Calculated properties

Formula & Space group & System & Functional & Remark & Result \\
\hline
Ag & Fm-3m & Re substituting for Ag, 1 in 27 & DFT (PBEsol) & doubtful & density of states within about 0.4 eV of the Fermi level 0.370 states/eV per atom; net spin moment of the cell 2.295 μB; largest spin moment on one atom 1.631 μB \\
ZnCu3 & I4/mmm & - & DFT-LDA & - & density of states within about 0.4 eV of the Fermi level 0.269 states/eV per atom \\
NbWSe3Te & P3m1 & As substituting for Te (site 2 of 2), 1 in 6 & HSE06 hybrid DFT & - & density of states within about 0.4 eV of the Fermi level 0.478 states/eV per atom \\
ZnFeLa2O6 & R-3 & neutral antisite Fe on the Zn sublattice (Fe(Zn)), periodic cell with 40 atoms & WC & doubtful: the result may owe much to the strain of another method's geometry & density of states within about 0.4 eV of the Fermi level 0.374 states/eV per atom; spin polarisation near the Fermi level -52.39 %; net spin moment of the cell 18.05 μB; largest spin moment on one atom 3.764 μB \\
PtSSe & P3m1 & neutral antisite Se on the Pt sublattice (Se(Pt)) (next to 6 S), periodic cell with 36 atoms & r2SCAN meta-GGA & - & density of states within about 0.4 eV of the Fermi level 0.105 states/eV per atom \\
GaZn2Ti3 & C2/m & Cd-for-Ga substitution (Cd(Ga)), 1 out of 6 & r2SCAN meta-GGA & - & density of states within about 0.4 eV of the Fermi level 0.865 states/eV per atom \\
CuPt & Pmc2_1 & - & v2-sregTM & - & density of states within about 0.4 eV of the Fermi level 0.696 states/eV per atom \\
FeVNb2 & P4/mmm & - & DFT (PBEsol) & - & density of states within about 0.4 eV of the Fermi level 0.964 states/eV per atom; energy of mixing from Nb3Fe and V3Fe in the P4/mmm structure 5.291 meV/atom \\